First-principles data

crystal; space group; system; method; result
Sb8Te9; R-3m; holes; HSE06 + spin-orbit coupling; thermopower S with 1e+18 carriers/cm³ at 600 K 7 μV K⁻¹
BaAuSn4; Cmcm; -; DFT-r2SCAN; "Au-site Vzz -5.81 ×10²¹ V/m²; asymmetry parameter η of the Au EFG tensor 0.33"